DFT results

We ran r2SCAN+rVV10 on Hg2GeTe4 (space group I-4) and found that its cell volume per atom is 32.6 A^3/atom.